DFT results

| compound | symmetry | case | functional | remark | result |
|---|---|---|---|---|---|
| hexagonal CaZn5 | No. 191 | r2SCAN-relaxed structure | PBEsol + Boltzmann transport with a constant mean free path | the same calculation in r2SCAN missed its lab check | ordinary weak-field Hall coefficient at 295 K (negative if electron-like) (field along a) 1.64 ×10⁻¹⁰ m³/C; ordinary weak-field Hall coefficient at 295 K (negative if electron-like) (field along c) 0.152 ×10⁻¹⁰ m³/C; ordinary weak-field Hall coefficient at 295 K (negative if electron-like) (averaged over directions) 1.14 ×10⁻¹⁰ m³/C |
| pristine β-Si3N4(0001) | - | band of the rock of CH3 bonded to C (mixed with the C-C stretch of CH3 bonded to C; the 3rd highest in wavenumber of 4 such; 5 modes per cell) at the reacting site after the step Hf(NEtMe)4 → Hf(NEtMe)3* + NEtMe*, simulation cell of 1.5 nm² | GGA-PBEsol | not checked against measurements; the product may have lower forms; rough, from few k-points | infrared intensity (per cell, summed over both in-plane directions) 100 km/mol |